Computed values

Cs2CrSnCl6 (C2/c) by r2SCAN+U+rVV10 → density 3.62 g/cm³, energy above competing phases 18 meV/atom
NiFeO5As (C2/m) by r2SCAN+U → net magnetic moment 0.00 μB per atom
Fe2Na7O6 (P21/m) by DFT (r2SCAN) → calculated band gap 1.19 eV
ReTa4Si3 (I4/mcm) by DFT (r2SCAN) → formation energy -0.57 eV per atom